When an O atom (bonded to 4 In at 2.10 to 2.48 Å) in amorphous oxide of In and Ga in the atomic ratio 2:1 (sample 5, generated by quenching, no defect introduced) is calculated with r2SCAN with semicore states (remark: such values missed their lab check; a learned potential made the glass), the C_Q(¹⁷O) is 2.52 MHz.
We ran LAK on r2SCAN geometries on an O atom (bonded to 2 In and 1 Ga; to 2 In, 1 Ga and 1 Zn without the defect; 1.78 Å from the defect) at interstitial H (charge -1; as a hydroxyl; nearest metals Zn at 2.4 Å, Ga at 2.6 Å, In at 2.7 Å, In at 2.8 Å and Ga at 3.0 Å) in amorphous In-Ga-Zn oxide (In:Ga:Zn = 2:3:1) (remark: such values missed their lab check; a learned potential made the glass; it may ionize in a larger cell; metals trap two of the electrons, and in HSE06 such forms are almost never as stable as charge +1) and found that its C_Q(¹⁷O) is 3.59 MHz.
When an O atom (bonded to 2 In, 1 Ga and 1 Zn; 3.25 Å from the defect) at an O vacancy holding one H (charge +1; as H on metal; the missing O was bonded to 2 In and 2 Zn; nearest metals Zn at 1.7 Å, Zn at 1.8 Å, In at 2.5 Å, In at 2.7 Å and Zn at 3.6 Å) in a-In–Ga–Zn–O with cation ratio In:Ga:Zn = 3:1:1 is calculated with HSE06 on r2SCAN geometries (remark: such values missed their lab check; a learned potential made the glass), the C_Q(¹⁷O) is 2.84 MHz.
We ran HSE06 on r2SCAN geometries on an O atom (bonded to 3 In; 3.51 Å from the defect) at an O vacancy (charge 0; the missing O was bonded to 4 In; nearest metals In at 1.7 Å, In at 2.2 Å, In at 2.3 Å, In at 2.6 Å and In at 3.8 Å) in glassy In2O3 (remark: such values missed their lab check; a learned potential made the glass; it may ionize in a larger cell; includes a lasting rearrangement of the glass) and found that its C_Q(¹⁷O) is 3.00 MHz.
We ran LAK on r2SCAN geometries on an O atom (of a hydroxyl; neighbours In at 2.18 Å (which has 5 O), In at 2.21 Å (5 O); H at 0.970 Å; 0.97 Å from the defect) at interstitial H (charge -1; as a hydroxyl; nearest metals Ga at 2.3 Å, In at 2.5 Å, In at 2.5 Å, In at 2.8 Å and Ga at 3.1 Å) in amorphous oxide of In and Ga in the atomic ratio 1:2 (remark: such values missed their lab check; a learned potential made the glass; metals trap two of the electrons, and in HSE06 such forms are almost never as stable as charge +1; includes a lasting rearrangement of the glass) and found that its C_Q(¹⁷O) is 7.10 MHz and its asymmetry parameter η of the electric field gradient tensor is 0.82.
When an O atom (neighbours Ga at 1.81 Å (which has 4 O), Ga at 1.88 Å (5 O), In at 2.16 Å (5 O); 2.51 Å from the defect) at an O vacancy holding one H (charge -1; as H on metal; the missing O was bonded to 1 In and 2 Ga; nearest metals Ga at 1.3 Å, Ga at 2.0 Å, In at 2.2 Å, Ga at 3.5 Å and Ga at 3.6 Å) in amorphous oxide of In and Ga in the atomic ratio 1:5 is calculated with r²SCAN (remark: such values missed their lab check; a learned potential made the glass; metals trap two of the electrons, and in HSE06 such forms are almost never as stable as charge +1), the C_Q(¹⁷O) is 5.54 MHz and the asymmetry parameter η of the electric field gradient tensor is 0.52.
When an O atom (bonded to 4 Zn; 2.65 Å from the defect) at an O vacancy holding two H (charge 0; as two H on metals; the missing O was bonded to 4 Zn; nearest metals Zn at 1.9 Å, Zn at 1.9 Å, Zn at 2.3 Å, Zn at 2.4 Å and Zn at 3.1 Å) in amorphous oxide of In and Zn in the atomic ratio 1:5 is calculated with LAK on r2SCAN geometries (remark: such values missed their lab check; a learned potential made the glass), the C_Q(¹⁷O) is 2.02 MHz.
We ran LAK on r2SCAN geometries on an O atom (bonded to 3 In and 1 Zn at 1.98 to 2.19 Å) in amorphous oxide of In and Zn in the atomic ratio 2:1 (sample 6, generated by quenching, no defect introduced) (remark: such values missed their lab check; a learned potential made the glass) and found that its C_Q(¹⁷O) is 3.31 MHz.
We ran LAK on r2SCAN geometries on an O atom (bonded to 2 In and 2 Ga at 1.99 to 2.14 Å) in amorphous oxide of In and Ga in the atomic ratio 3:1 (sample 8, generated by quenching, no defect introduced) (remark: such values missed their lab check; a learned potential made the glass) and found that its C_Q(¹⁷O) is -0.80 MHz.
We ran r2SCAN with semicore states on an O atom (bonded to 4 In at 2.07 to 2.26 Å) in amorphous oxide of In and Zn in the atomic ratio 5:1 (sample 3, generated by quenching, no defect introduced) (remark: such values missed their lab check; a learned potential made the glass) and found that its C_Q(¹⁷O) is -1.76 MHz.
We ran LAK on r2SCAN geometries on an O atom (bonded to 1 In, 1 Ga and 2 Zn; 2.65 Å from the defect) at an O vacancy with one H 4.2 Å away (charge -1; as H on metal; the missing O was bonded to 2 In, 1 Ga and 1 Zn; the metals nearest to the vacant site are In at 1.6 Å, In at 2.0 Å, Zn at 2.2 Å, Ga at 3.3 Å and Ga at 3.4 Å) in glassy InGaZnO4 (remark: such values missed their lab check; a learned potential made the glass; metals trap two of the electrons, and in HSE06 such forms are almost never as stable as charge +1; the sign means little, as η is near 1) and found that its C_Q(¹⁷O) is 3.43 MHz.
We ran LAK on r2SCAN geometries on an O atom (neighbours Ga at 1.85 Å (which has 4 O), Zn at 1.97 Å (3 O), Zn at 2.04 Å (5 O), Zn at 2.21 Å (4 O); 2.92 Å from the defect) at an O vacancy (charge 0; the missing O was bonded to 1 Ga and 3 Zn; nearest metals Ga at 1.6 Å, Zn at 1.6 Å, Zn at 2.1 Å, Zn at 2.4 Å and Ga at 3.4 Å) in a-In–Ga–Zn–O with cation ratio In:Ga:Zn = 1:3:6 (remark: such values missed their lab check; a learned potential made the glass) and found that its C_Q(¹⁷O) is -3.01 MHz and its asymmetry parameter η of the electric field gradient tensor is 0.72.